{"formula": "InGaO2", "sg": "#99", "xc": "DFT (LDA)", "remark": "doubtful: it includes the strain energy of another functional's geometry", "E_form [eV per atom]": -1.27}
{"formula": "MnRh3B2C2", "sg": "P-6m2", "xc": "DFT (PBEsol)", "remark": "doubtful: it includes the strain energy of another functional's geometry", "E_form [eV per atom]": 0.03}
{"formula": "BaSrHfZrO6", "sg": "#216", "xc": "DFT (PBE)", "remark": "doubtful: it includes the strain energy of another functional's geometry", "E_form [eV per atom]": -3.39}
{"formula": "PtRuNi2Si4", "sg": "#6", "xc": "vdW-DF2", "E_form [eV per atom]": -0.32}
{"formula": "MoTaSe4", "sg": "#187", "xc": "DFT (LDA)", "remark": "doubtful: it includes the strain energy of another functional's geometry", "E_form [eV per atom]": -0.76}
{"formula": "Nb2Se3", "sg": "#11", "xc": "DFT (r2SCAN)", "E_form [eV per atom]": -1.00}
{"formula": "Li2CdSn", "sg": "P-6m2", "xc": "DFT (LDA)", "remark": "doubtful: it includes the strain energy of another functional's geometry", "E_form [eV per atom]": 0.00}
{"formula": "MnFe2Pd4Co5", "sg": "#25", "xc": "SevenNet-l3i5 (machine-learned potential)", "E_form [eV per atom]": -0.04}
{"formula": "Pb2SnTiO6", "sg": "#38", "xc": "LAK", "remark": "doubtful: it includes the strain energy of another functional's geometry", "E_form [eV per atom]": -2.17}
{"formula": "EuReBC", "sg": "#59", "xc": "PBE+U", "E_form [eV per atom]": 0.08}
{"formula": "HfZr3C4", "sg": "#215", "xc": "DFT (PBE)", "E_form [eV per atom]": -0.32}
{"formula": "MgSnO2", "sg": "#187", "xc": "DFT (PBE)", "E_form [eV per atom]": -1.50}